We ran r2SCAN+rVV10 on AgInS2 in P3m1 and found that its reflectance at a wavelength of 450 nm is 24 %, its reflectance at a wavelength of 550 nm is 21 %, its reflectance at a wavelength of 633 nm is 21 % and its reflectance at a wavelength of 650 nm is 20 %.
When BaMnBr4 in I41/amd is calculated with r2SCAN+U+rVV10, the Mn quadrupolar coupling magnitude is 16.6 MHz, the max. NQR freq. (Mn) is 4.99 MHz, the electric field gradient (EFG) Vzz at bromine nuclei is 14.4 ×10²¹ V/m², the quadrupole asymmetry parameter for bromine is 0.55, the Br quadrupolar coupling magnitude is 108 MHz and the max. NQR freq. (Br) is 56.5 MHz.